DFT results

HSE run on a C vacancy near the interface of SiO2 on 4H-SiC(1-100), 2.1 Å into the 4H-SiC from interface 2, at a site bonded to 4 Si (remark: one site in one model; this method missed its lab check) finished: transition level above valence band of amorphous SiO2 (-1/-2) = 5.40 eV, transition level below conduction band of amorphous SiO2 (-1/-2) = 2.07 eV